Simulation summary

r²SCAN run on calcium iridium platinum boride (Ca2Ir4PtB4) (Fmmm) (remark: metallic, and in good metals electrons carry most of the heat) finished: Pugh's ratio B/G = 1.82, compressional wave velocity = 5.37 km/s, shear-wave speed c_s = 3.03 km/s, average elastic wave velocity v_m = 3.37 km/s, θ_D = 416 K, lower limit of lattice thermal conductivity = 1.1 W/(m·K)
r2SCAN+rVV10 run on C6H6O7 (P212121) finished: a-axis hole mass m_h,a = 10 m_0, m*_h,b = 12 m_0, effective mass of holes in the c direction = 40 m_0
r2SCAN+rVV10 run on silver cadmium indium selenide (AgCdInSe3) (Cm) finished: m*_h,b = 0.22 m_0, effective mass of holes in the c direction = 1.4 m_0, m_h* (⊥ bc plane) = 30 m_0
r²SCAN run on strontium zinc titanium oxide (SrZn3Ti4O12) (Im-3) finished: average volume of strontium atoms by Bader partitioning = 13.9 Å3, average volume of zinc atoms by Bader partitioning = 9.5 Å3, average volume of titanium atoms by Bader partitioning = 6.8 Å3, average volume of oxygen atoms by Bader partitioning = 11.6 Å3
r2SCAN+rVV10 run on PuNa2GeTe4 (P2/m) finished: ΔE_f = -0.9 eV atom⁻¹
r²SCAN run on CrMnB3 (Cmcm) finished: magnetic moment per atom = 0.0 Bohr magnetons per atom
r²SCAN run on lanthanum platinum gallium germanide (LaPt2GaGe) (P4/nmm) finished: lanthanum 5d occupation number per atom = 2.1, occupied La 5d band centre relative to E_F = -2.72 eV, lanthanum 4f occupation number per atom = 0.2, occupied La 4f band centre relative to E_F = -2.13 eV, platinum 5d occupation number per atom = 8.9, occupied Pt 5d band centre relative to E_F = -3.68 eV
r2SCAN shifted to the HSE06 gap run on Cs2U3HfO12 (R-3m) finished: photon energy at which the direct absorption coefficient reaches 1 μm⁻¹ = 4.22 eV, calculated offset of the absorption onset above the band gap = 0.50 eV, photon energy at which the direct absorption coefficient reaches 10 μm⁻¹ = 4.56 eV, 589 nm absorption coefficient due to k-conserving transitions = 0.00 per μm, photovoltaic efficiency limit of a 0.5 μm film from direct optical transitions = 0.0 %
r2SCAN+rVV10 run on rubidium gold thallium phosphide (RbAu4TlP2) (I-4) finished: m_n* parallel to the (001) plane = 0.62 m_0, m_e* along c = 0.52 m_0
r²SCAN run on Y5Ag4Au (P4/mmm) finished: Y 4d PDOS at E_F (states/eV/Y atom) = 0.73, Ag 4d PDOS at E_F (states/eV/Ag atom) = 0.054, Au 5d PDOS at E_F (states/eV/Au atom) = 0.070
r2SCAN+rVV10 run on BaSr2S3 (Immm) finished: second-order elastic constant C11 = 91.0 GPa, second-order elastic constant C12 = 17.9 GPa, second-order elastic constant C13 = 44.1 GPa, second-order elastic constant C22 = 117 GPa, second-order elastic constant C23 = 18.3 GPa, second-order elastic constant C33 = 92.6 GPa
r²SCAN run on Mo2FeNi (P4/mmm) finished: Ni-site V_zz = 0.17 ×10²¹ V/m², Ni-site field-gradient asymmetry parameter = 0.00, Ni quadrupolar coupling magnitude = 0.676 MHz, max. NQR freq. (Ni) = 0.338 MHz
r²SCAN run on yttrium nickel silicide (YNi6Si4) (P-6m2) finished: volume-specific absorption cross-section σ_abs/V of a small sphere in H₂O (400–700 nm) = 17 μm²/μm³, volume-specific absorption cross-section σ_abs/V of a small sphere in H₂O (700–1350 nm) = 7.1 μm²/μm³
r²SCAN run on La-Au-Zn-Al compound LaAuZn2Al (Imm2) finished: spectral extent of optical hyperbolicity = 0.00 eV, mean interband ε″ (800–2500 nm) = 38
r²SCAN run on MnNi6Rh2 (C2/m) finished: plasma energy = 4.23 eV, v_F,rms = 2.84 ×10⁵ m/s, figure of merit ρ_0λ = 10.4 ×10⁻¹⁶ Ω m², smallest principal plasma frequency = 3.76 eV, highest plasma frequency ω_p in any direction = 4.47 eV, best-axis ρλ = 9.24 ×10⁻¹⁶ Ω m²
r2SCAN+SOC run on Na2AgICl6 (P1) finished: energy separation of the spin-split valence bands = 10 meV, conduction-band spin splitting = 5 meV, conduction-band spin-splitting coefficient α = 0.08 eV Å